Calculated properties

1. monazite lanthanum chromate(V): hybrid DFT (HSE06) computed band gap 2.3 eV
2. monoclinic CeRuSn (space group C2/m, monoclinic): DFT (r2SCAN) computed band gap 0.0 eV
3. Fr2Li2HfPo4 (space group C222): r2SCAN+rVV10 computed band gap 1.9 eV
4. Ca4BiSbS (space group Cmcm): hybrid DFT (HSE06) computed band gap 1.4 eV
5. Tl2MnFeCl6 (space group C2/m): hybrid DFT (HSE06) computed band gap 3.5 eV
6. C2H12O4S (space group P21/c): hybrid DFT (HSE06) computed band gap 6.4 eV
7. orthorhombic RbAg₂AsS₄ (space group I222, orthorhombic): hybrid DFT (HSE06) computed band gap 1.6 eV
8. TlCuPaS4 (space group P21/m): hybrid DFT (HSE06) computed band gap 0.0 eV
9. K2Cr2HAsO10 (space group P32): DFT (r2SCAN) computed band gap 3.1 eV
10. monoclinic RbUI₄ (space group C2/m, monoclinic): hybrid DFT (HSE06) computed band gap 2.1 eV
11. monoclinic RbCeCl₅ (space group C2/c, monoclinic): hybrid DFT (HSE06) computed band gap 3.0 eV
12. tetragonal BaPd₃P (space group P4/nmm, tetragonal): DFT (r2SCAN) computed band gap 0.0 eV
13. C15H20O3 (space group P-1): hybrid DFT (HSE06) computed band gap 5.2 eV
14. triclinic vanadium(III) bromide (VBr₃) (space group P1̄, triclinic): hybrid DFT (HSE06) computed band gap 2.3 eV
15. orthorhombic TbMoB₄ (space group Pbam, orthorhombic): GW (G0W0 from HSE06) (remark: 4f levels left out) computed band gap 0.4 eV
16. monoclinic CsLiCeS₃ (space group P2₁/m, monoclinic): hybrid DFT (HSE06) computed band gap 2.2 eV
17. monoclinic scandium(III) sulfide (Sc₂S₃) (space group C2/m, monoclinic): GW (G0W0 from r2SCAN) computed band gap 2.4 eV; vs experiment: Sc2S3 (Fddd): band gap = 2.8 eV
18. rhombohedral Zn₂In₂O₅ (space group R3m, rhombohedral): hybrid DFT (HSE06) computed band gap 2.5 eV; vs experiment: Zn2In2O5 (phase not stated): band gap = 2.9 eV (3.6e+20 carriers per cm³)
19. monoclinic Ag₅AuF₄ (space group Cm, monoclinic): hybrid DFT (HSE06) computed band gap 2.0 eV
20. rhombohedral Cs₂N₂Te (space group R3̄m, rhombohedral): r2SCAN+rVV10 computed band gap 1.6 eV
21. monoclinic SmDyNBrCl₂ (space group C2/m, monoclinic): hybrid DFT (HSE06) (remark: 4f levels left out) computed band gap 3.1 eV
22. InAlCl6 (space group C2): hybrid DFT (HSE06) computed band gap 5.2 eV
23. Y4GeBi2 (space group I-42d): r2SCAN+rVV10 computed band gap 0.0 eV
24. Li3PtIn3O8 (space group R-3m): hybrid DFT (HSE06) computed band gap 3.7 eV